Calculated properties

crystal; symmetry; theory; magnetization M [μB/atom]; measured
epsilon-FeSi; P213; r²SCAN; 0.00; FeSi (phase not stated): saturation moment per atom = 0.1 μB (5 K, disordered alloy, per Fe atom, magnetisation measurements)
Ru2MnSn; P4/mmm, tetragonal; r²SCAN; 0.00; -
Y3FeAl3Sn2; P-62m, hexagonal; r²SCAN; 0.00; -
TlAuVCl6; P1, triclinic; r²SCAN+U+rVV10; 0.11; -
SrMnPdGe2; I-4m2; r²SCAN; 0.00; -
Na2AgUCl8; P2/m, monoclinic; r²SCAN+U; 0.00; -
CaHfRuO6; P-31c, trigonal; r²SCAN; 0.22; -
Mn3FeAs2; Ibam, orthorhombic; r²SCAN; 0.00; -
(H3O)2LiTiF6; C2/m; r²SCAN+U+rVV10; 0.06; -
CsCoPu2S4; Cmcm, orthorhombic; r²SCAN; 0.00; -
CrV2S4; C2/m; r²SCAN; 0.00; -
Mn5Pt6Al; Cmmm, orthorhombic; r²SCAN; 0.00; -